According to r²SCAN+rVV10, against HSE06's band edges, the Zn_Al defect in Al2Te2Se (C2221) has a zinc acceptor depth relative to the valence band edge of 0.55 eV and a deepest defect level measured from the nearest band edge of 0.55 eV.